First-principles data

Within vdW-DF3-opt2, titanium-site tantalum in Co2PdSb4Ti8 (C2, No. 5) (substitution level 1/16) is found to have an electronic DOS in a window of about ±0.4 eV centered on the Fermi energy of 0.950 states/eV per atom.